{"compound": "orthorhombic PtSbTe", "space_group": "Pmn21, No. 31", "method": "MACE-MPA-0 (machine-learned potential)", "remark": "without LO-TO splitting", "maximum zone-center phonon frequency (no LO-TO splitting) [cm⁻¹]": 168}